| compound | symmetry | theory | relative energy E_rel vs. the WC-type polymorph [meV per atom] |
|---|---|---|---|
| molybdenum mononitride | P6_3/mmc | PET-OMat-S (machine-learned potential) | -79.87 |